hexagonal MgZrS2 (P63/mmc), nonmagnetic calculation by DFT (r2SCAN) -> calculated density 4.21 g/cm3, cohesive energy per atom 5.02 eV atom⁻¹
Zr2SnN (P63/mmc) by DFT (r2SCAN) -> calculated density 7.57 g/cm3, energy relative to competing phases 48 meV per atom, cohesive energy per atom 6.08 eV atom⁻¹, DOS at the Fermi level 0.42 per eV per atom
rhombohedral Li2CdI4 (R3m) by r2SCAN+rVV10 -> calculated density 4.50 g/cm3, energy relative to competing phases 46 meV per atom, cohesive energy per atom 2.52 eV atom⁻¹
hexagonal FeVN2 (P63/mmc) by DFT (r2SCAN) -> calculated density 6.56 g/cm3, energy relative to competing phases 93 meV per atom, cohesive energy per atom 5.39 eV atom⁻¹, DOS at the Fermi level 0.36 per eV per atom